formula	space group	system	theory	share of the lattice thermal conductivity that is tunnelling between modes at 300 K by the Boltzmann equation in a learned potential [%]	share of the heat-carrying phonons' scattering that is by four-phonon collisions at 300 K by the Boltzmann equation in a learned potential [%]	free path beyond which half of the heat is carried at 300 K by the Boltzmann equation in a learned potential [nm]	lattice thermal conductivity along a at 300 K by the Boltzmann equation in a learned potential [W/(m K)]	lattice thermal conductivity along b at 300 K by the Boltzmann equation in a learned potential [W/(m K)]	lattice thermal conductivity along c at 300 K by the Boltzmann equation in a learned potential [W/(m K)]
LuAlSe3	R3m	temperature: 300	Boltzmann equation in PET-MAD, on a structure that the potential relaxed and DFT didn't	0.00	6.0	66.2	14.99	14.99	2.15